DFT results

With r2SCAN, we obtain for a (001)-oriented CrSi₁₁O₂₅ surface (#5) (no spin) (remark: may be polar) a surface energy of 2.05 J/m².

Calculations on a (401)-oriented Al₅Mo₇N₁₄ surface (#20) with r2SCAN yield a surface energy of 2.72 J/m².